Calculated properties

Within HSEsol+SOC, PbLa₂SnO₆ (R3, #146) is found to have a calculated minimum direct band gap of 3.744 eV and a hole conductivity effective mass (directional harmonic mean) of 1.792 m_0.

Within HSE06, 2H-SiC (P63mc) (+3% shear strain between [1-100] and [11-20]) is found to have a calculated minimum direct band gap of 5.030 eV. Measurements on unstrained SiC (cubic, F-43m) find a smallest direct gap of 6.0 eV (300 K).